Computed values

Compound  Symmetry  Case  Theory  Remark  Result
Ti7Nb3Ga3Sb3  P-62m  neutral Ti vacancy (8-fold site), 32-atom cell, from the pure elements  MS0  doubtful: it includes the strain energy of another functional's geometry  E_form 1.91 eV
Ti6Zr2Si7Ge  Cm  neutral Zr antisite on the Ti site (Zr_Ti) (site 5 of 5), 32-atom cell  HSEsol  -  density of states N(E) averaged over approximately EF ± 0.4 eV 0.260 states/eV per atom
ZrNbRuC  P-6m2  Ta substituting for Nb, 1 in 8  r2SCAN+SOC  doubtful: it includes the strain energy of another functional's geometry  substitution energy E_sub -0.19 eV
Al2PN  Cm  Zn atom occupying an Al lattice site (Zn_Al) (site 2 of 4), 5.56% Zn  PBEsol  -  computed max. energy gap near EF 1.753 eV; computed energy separation between the highest filled and lowest empty states 0.000 eV
LaNaCs2Br2Cl4  I4/mmm  -  PBEsol  doubtful  directionally averaged hole effective mass (harmonic mean) 1.705 m0
ZnCu7  Fm-3m  neutral Cu vacancy (V_Cu) (next to 10 Cu and 2 Zn), 32-atom cell  HSE06  -  density of states N(E) averaged over approximately EF ± 0.4 eV 0.231 states/eV per atom
Al8Cu4La  C2/m  Zn atom occupying an Al lattice site (Zn_Al) (14-fold site), 1 in 16  r2SCAN  -  cell length a 10.22 Å; b 8.843 Å; lattice constant c 5.138 Å; average distance from the impurity site to the 14 nearest atoms 2.886 Å; per-atom volume change ΔV/V0 -0.283 %
Ni9PtFeMn  Amm2  -  r2SCAN  -  density of states N(E) averaged over approximately EF ± 0.4 eV 0.844 states/eV per atom; DOS spin polarization near EF -61.23 %; highest spin moment of any atom 3.683 μB; E_mix (ref. Fe2PtNi9 and Mn2PtNi9, both Cmmm) -0.481 meV/atom
Y5As3  P6_3/mcm  -  r2SCAN+D3(BJ)+SOC  -  density of states N(E) averaged over approximately EF ± 0.4 eV 0.665 states/eV per atom
Zn3NiZr2  -  (10-10)-oriented film, about 9 Å thick (on the ordered crystal's own axes), with Li for the outermost Zn  BEEF-vdW  -  work function φ 3.63 eV
CaCu2Zn2  I4/mmm  -  r2SCAN  -  cell length a 4.057 Å; lattice constant c 10.48 Å
MoRu3Al2  P4/mmm  (110) surface, 4.2 Å film  r2SCAN  -  mean nearest-neighbour (NN) spacing 2.541 Å; film thickness t from the outermost nuclear positions 2.239 Å; minimum atomic pair distance r_min 2.518 Å
UOs2  P63/mmc  (10-10) surface, 4.7 Å film  optPBE-vdW  -  work function φ 3.87 eV
VHf3S4Se4  Pm  -  HSE06+D3(BJ)  -  computed Eg 0.00 eV
Pd2RbF5  Imma  neutral Pd vacancy (V_Pd) (4-fold site), 32-atom cell, from the pure elements  r2SCAN+SOC  doubtful: it includes the strain energy of another functional's geometry  E_form -0.27 eV
Nb2Ta3HfN6  P3m1  -  PBEsol+DMFT  -  largest long-lived d-shell local moment in the paramagnetic state 0.032 μB; largest instantaneous d-electron local moment 1.569 μB